{"compound": "4H-silicon carbide", "space_group": "P63mc, #186", "system": "vacancy–germanium defect pair (V_C–Ge_Si), 4H polytype, charge -1, spin 1/2, on the hexagonal site of C and the hexagonal site of Si, about C1 symmetry, nucleus: C with 4 Si at 1.87 to 1.89 Å, 4.81 Å from the atom with the most spin", "method": "PBEsol on HSE06 geometries", "isotropic ¹³C hyperfine coupling constant [MHz]": 20.1, "dipolar ¹³C hyperfine coupling constant T (A∥ = a_iso + 2T) [MHz]": 3.33, "local spin population from Voronoi analysis [electrons]": 0.035}